La2OSe2 (#36)
functional: DFT-LDA
remark: doubtful: it includes the strain energy of another functional's geometry
E_f: -2.6 eV atom⁻¹

Au6Ag2Ge (Cmmm)
functional: HSE
remark: doubtful: it includes the strain energy of another functional's geometry
E_f: 0.0 eV atom⁻¹

AgAuCuSn (P21/m)
functional: MS0
remark: doubtful: it includes the strain energy of another functional's geometry
E_f: -0.1 eV atom⁻¹

intermetallic Ti4NbCo5 (#123)
functional: r²SCAN
remark: doubtful
E_f: -0.4 eV atom⁻¹

Cu5NiAl6 (P2/m)
functional: MACE-MPA-0 (machine-learned potential)
remark: doubtful: it relaxed to a cell whose proportions differ from the given one's by over 8%
E_f: -0.3 eV atom⁻¹

Mg2RhSi (magnesium rhodium silicide) (#194)
functional: HSE
remark: doubtful: it includes the strain energy of another functional's geometry
E_f: -0.7 eV atom⁻¹

MoS3SeV (#8)
functional: HSE06+D3(BJ)
remark: doubtful: it includes the strain energy of another functional's geometry
E_f: -0.9 eV atom⁻¹

V5Ga3 (I-4m2)
functional: HSE
remark: doubtful: it includes the strain energy of another functional's geometry
E_f: -0.3 eV atom⁻¹

intermetallic HfAuIn (#139)
functional: HSE
remark: doubtful: it includes the strain energy of another functional's geometry
E_f: -0.4 eV atom⁻¹

intermetallic Zr2PdZn2 (#127)
functional: r²SCAN
E_f: -0.4 eV atom⁻¹

Ti6Bi2P (titanium bismuth phosphide) (#189)
functional: GGA-PBEsol
E_f: -0.6 eV atom⁻¹

CKN6O2 (#2)
functional: MS1
remark: doubtful: it includes the strain energy of another functional's geometry
E_f: 0.1 eV atom⁻¹

intermetallic CoNi2Sn4 (#12)
functional: SevenNet-0 (machine-learned potential)
E_f: -0.2 eV atom⁻¹

La8AsP3Se4 (C2)
functional: PET-OMAD-S (machine-learned potential)
E_f: -1.7 eV atom⁻¹

intermetallic HfMnAu4 (#123)
functional: MS-B86bl
remark: doubtful: it includes the strain energy of another functional's geometry
E_f: -0.5 eV atom⁻¹

Pd4TeSe3I8 (Cm)
functional: rev-vdW-DF2
E_f: -0.4 eV atom⁻¹